Simulation summary

Co4La [No. 139] / DFT (r2SCAN) / bare Drude plasma energy 3.64 eV / smallest principal value of unscreened ħω_p 2.72 eV / lowest plasmon frequency 12.31 eV / localized surface plasmon resonance quality factor −ε_1/ε_2 at 633 nm 0.11 / fraction of incident sunlight absorbed by an opaque specimen 38 % / visible light transmittance of a 10 nm film 24 %
KPd2(PO4)3 [R-3] / DFT (r2SCAN) / formation enthalpy -1.71 eV atom⁻¹